PBEsol at r2SCAN's lattice run on cubic yttrium oxide (Ia-3), Hf_Y-N_O, charge state -1, C1 symmetry finished: N–Hf bond length at the defect = 2.044 Å